Calculated properties

Task: estimate the HSE06+D3 result for C14H10Br2 (P2_1/c) (1.5 GPa).
Answer: calculated VBM–CBM gap 4.50 eV

Task: estimate the PBE0 result for As1 Cd1 Sb1 Si1 (I2_12_12_1).
Answer: calculated VBM–CBM gap 1.39 eV